Calculated properties

θ-CuGa$_2$, (001) surface, 5.8 Å film by v2-sregTM → electronic DOS in a window of about ±0.2 eV centered on the Fermi energy 0.495 states/eV per atom
orthorhombic Al$_2$AuZr (Cmcm), (100) surface, 10.2 Å film by r²SCAN → electronic DOS in a window of about ±0.2 eV centered on the Fermi energy 0.568 states/eV per atom